DFT results

With r2SCAN+U, we obtain for LiNi₂P₃O₁₀ (P2₁/m) an elastic tensor component C46 of 8.0 GPa.